rVV10 predicts that TiCoCl6 (R3, No. 146) has a shear modulus (Hill average) of 11.18 GPa, a Young's modulus (Hill average) of 28.39 GPa, an elastic constant C11 of 48.79 GPa, an elastic constant C12 of 16.99 GPa, an elastic constant C13 of 7.15 GPa and an elastic constant C33 of 31.99 GPa.

DFT (PBE) gives Cs2ClBr (C2/m) (+0.8% biaxial strain in the (001) plane) (remark: doubtful) a hole mass (harmonic mean over directions) of 2.586 m_e.

MACE-MPA-0 (machine-learned potential) predicts that Fe2Ni (C2/m) (+1% biaxial strain in the (001) plane, other dimensions held) has an energy relative to the unstrained cell of 2.378 meV/atom and a mean in-plane stress, positive in tension of 3.239 GPa.

DFT (PBEsol) gives rock-salt AlN (at a pressure of 3 GPa) a mean electron effective mass of 0.39 electron masses.

DFT (PBEsol) predicts that ordered InP0.25As0.75 (R3m, No. 160) has a lowest optical phonon at the zone centre (negative if imaginary) of 35.54 cm⁻¹.

DFT-LDA predicts that a free-standing 2D crystal of PbBi2Te4 has an ionization potential of 5.5 eV.

r2SCAN meta-GGA gives TaWC2 (P4/mmm, No. 123) ((100) plane strained biaxially by +1.2%) a volume of 11 Å³ per atom.

DFT (PBEsol) gives ordered Ga0.5Al0.5P (R3m, No. 160) a density of 3.244 g/cm³, a mean distance to the nearest neighbour of 2.361 Å, a lattice constant a of 3.858 Å, a lattice constant c of 18.90 Å and a mean distance from the P site to its 4 nearest neighbours of 2.362 Å.

DFT (PBE) gives Zr2PdPtGeSi (Pmm2, No. 25) a mean electron effective mass of 0.80 electron masses.

MACE-MPA-0 (machine-learned potential) predicts that InVSe4 (P21/c, No. 14) (uniaxially strained by -1% along [010]) has a volume of 22 Å³ per atom.

DFT (PBE) predicts that Sc3BPb (Pm-3m, No. 221) has a lowest optical phonon at the zone centre (negative if imaginary) of 107.0 cm⁻¹.

DFT (PBEsol) gives wurtzite Si0.5Ge0.5 (P63mc, No. 186) ((0001) plane strained biaxially by +2%) a lattice constant a of 3.977 Å, a lattice constant c of 6.402 Å, a density of 3.814 g/cm³, a mean distance to the nearest neighbour of 2.416 Å, a shortest distance from Ge to its first shell of neighbours of 2.416 Å and a longest distance from Ge to its first shell of neighbours of 2.427 Å.

DFT (PBEsol) predicts that ordered Mg0.5Zn0.5Te (R3m, No. 160) has a lowest optical phonon at the zone centre (negative if imaginary) of 27.99 cm⁻¹, a mean electronic relative permittivity of 7.233 and a long-wavelength refractive index (mean over directions) of 2.689.

PET-OMat-S (machine-learned potential) predicts that PdNiSi2 (P21/m, No. 11) has a formation energy of -0.5 eV per atom.

DFT (PBE) predicts that TaO2Br (P4/mmm, No. 123) has a density of 6.057 g/cm³, a mean distance to the nearest neighbour of 2.122 Å, a lattice constant a of 3.889 Å, a lattice constant c of 5.308 Å and a mean distance from the Br site to its 2 nearest neighbours of 2.654 Å.

DFT (PBEsol) predicts that Sr2TiSnO6 (P4/mmm, No. 123) (at a pressure of 5 GPa) has a volume of 12 Å³ per atom.

rigid-ion Morse (force field) predicts that Mg2ZnO3 (P-3m1, No. 164) ((0001) plane strained biaxially by +2.4%) has an energy relative to the unstrained cell of 11.42 meV/atom and a mean in-plane stress, positive in tension of 7.814 GPa.

GFN1-xTB (tight binding) gives a free-standing 2D crystal of WS2 (uniaxial strain of +1.6% in the sheet plane, transverse to the shortest primitive vector) (remark: without LO-TO splitting) a highest zone-center phonon frequency of 446 cm⁻¹.

PBE+D3(BJ) predicts that portlandite (CaH2O2) ((0001) plane strained biaxially by -0.75%) has a mean electron effective mass of 0.48 electron masses.

DFT (PBEsol) predicts that SrCd2As2 (P-3m1, No. 164) (uniaxially strained by +3% along [1-100]) (remark: without LO-TO splitting) has a highest zone-center phonon frequency of 166 cm⁻¹.

DFT (PBEsol) predicts that MgCo6Ge6 (P6/mmm) (+1.2% uniaxial strain along [11-20]) has a density of states within about 0.4 eV of the Fermi level of 0.627 states/eV per atom, an energy relative to the unstrained cell of 1.360 meV/atom and a uniaxial stress, positive in tension of 3.098 GPa.

DFT (PBEsol) gives In2GaSb3 (Imm2) (+0.8% uniaxial strain along [010]) a lattice constant a of 4.501 Å, a lattice constant b of 13.61 Å, a lattice constant c of 6.343 Å, a density of 5.680 g/cm³, a mean distance to the nearest neighbour of 2.707 Å and a shortest distance from Sb to its first shell of neighbours of 2.653 Å.

DFT-LDA predicts that B20 CoGe (P213) (+3.6% shear strain between [001] and [110]) has an energy relative to the unstrained cell of 4.659 meV/atom and a shear stress of 3.565 GPa.

DFT-LDA gives PtPdNi2 (Pmmm, No. 47) a density of states within about 0.2 eV of the Fermi level of 1.643 states/eV per atom, a mean Fermi velocity of 2.377 10⁵ m/s, a spin polarisation near the Fermi level of -60.43 % and a largest spin moment on one atom of 0.755 μB.